Computed values

Crystal  Case  Method  Remark  Solution energy (taking up hexagonal Nd2O3 and giving off monoclinic HfO2) [eV per Nd]
free-standing (001) slab of polar orthorhombic (Pca21) HfO2 with 6 cation layers  polar axis c, 1×2 cell, with 2 × (OH⁻ added on the positive face and H⁺ added on the negative face), doped with 2 Nd for Hf and 1 O vacancy per 52 Å² cell, dopants in the middle layers  r2SCAN+rVV10  not checked against measurements; the doped film is only metastable  0.033